BiY2Sb (P4/mmm, tetragonal); r²SCAN; V/N: 30.7 A^3/atom
Sc2AlN3 (Immm); PET-OMat-S (machine-learned potential); V/N: 10.6 A^3/atom